DFT results

r2SCAN+D3(BJ)-ATM run on (100)-oriented Nb4 W5 surface in I4/mmm, 14.4 Å thick finished: work function = 3.94 eV
r2SCAN meta-GGA run on (110)-oriented Mo1 Ta5 surface in P4/mmm, 4.6 Å thick finished: work function = 4.64 eV
HSE06 hybrid DFT run on (100)-oriented Fe2 Ni5 Pt2 surface in C2/m, 12.0 Å thick finished: work function = 4.35 eV
DFT (PBEsol) run on manganese gallate (MnGa₂O₄) in C2/m, (110) face, 11.5 Å thick (remark: not the ground state) finished: work function = 4.12 eV
DFT-LDA run on (001)-oriented In3 Te1 surface in Pnma, 16.1 Å thick finished: work function = 4.16 eV
HISS+SOC run on platinum monoboride (PtB) in P3̄m1, (112̄0) face, 7.7 Å thick finished: work function = 5.33 eV
r2SCAN meta-GGA run on BaRuIrGe2 in I-4m2, (100) surface, 4.3 Å film finished: work function = 4.04 eV
HSE06 hybrid DFT run on (111)-oriented Pb3 Yb1 surface in Pm3̄m, 8.3 Å thick finished: work function = 3.63 eV